[RPBE ΔSCF on r2SCAN+rVV10 geometries] (2×2)-O_hcp/Ru(0001) at θ_O = 0.25, surface Ru atom (bonded to O and 9 Ru, and to S of the adsorbate; 1.1 Å below the adsorbate-free surface's top heavy atom; one of 3 alike) beside adsorbed atomic S, areal coverage of 0.99 per square nanometer: binding energy of the Ru 3d5/2 photoemission line (zero at the Fermi level, calibrated using one measured line) = 280.20 eV, Ru 3d5/2 relative binding energy (substrate line set to zero) = 0.20 eV